Within ωB97M-V//ωB97X-D3(BJ), gaseous LaCl2Br (name: bromodichlorolanthanum) is found to have a La 5d character of the excess-electron orbital in the relaxed anion of 50 %, a La 6s character of the excess-electron orbital in the relaxed anion of 41 %, a fraction of the excess-electron orbital not spanned by the occupied free-atom shells at the anion equilibrium geometry of 10 % and a r$_{rms}$ (added-electron orbital, anion at its optimized geometry) of 2.3 Å.
Within ωB97M-V//ωB97X-D3(BJ), gaseous LaCl3(NH3) (name: amminetrichlorolanthanum) is found to have a La 5d character of the excess-electron orbital in the relaxed anion of 40 %, a La 6s character of the excess-electron orbital in the relaxed anion of 36 %, a fraction of the excess-electron orbital not spanned by the occupied free-atom shells at the anion equilibrium geometry of 19 % and a r$_{rms}$ (added-electron orbital, anion at its optimized geometry) of 2.6 Å.